| Crystal | System | Method | Remark | Point-defect segregation energy from bulk CoSi (negative if exothermic) [eV] |
|---|---|---|---|---|
| diffusion of the Co self-interstitial along the coincidence interface of B20 CoSi(001) with TiN(001) | matched at 4:9 surface cells, rotated by 0°, TiN strained by -2.4% and -2.4% | DFT (r2SCAN) | this method missed its lab check; an idealized interface; the host has moments that may be an artifact; not relaxed in its magnetic state; the interface was relaxed in a higher electronic state | -4.37 |
| diffusion of the Co self-interstitial along the coincidence interface of B20 CoSi(001) with bcc Ta(110) | 6:15 lattice match, 1° rotation, strains of 2.7% and -3.2% in Ta | DFT (r2SCAN) | this method missed its lab check; an idealized interface; the host has moments that may be an artifact; not relaxed in its magnetic state; the interface was relaxed in a higher electronic state | -4.19 |
| diffusion of the Co vacancy along the coincidence interface of B20 CoSi(001) with two sheets of graphene | matched at 4:15 surface cells, rotated by 15°, graphene strained by 0.8% and -3% | RPBE+D4 | the same calculation in r2SCAN missed its lab check; an idealized interface; not relaxed in its magnetic state; its dispersion energy is unsure; the interface was relaxed in a higher electronic state | -0.68 |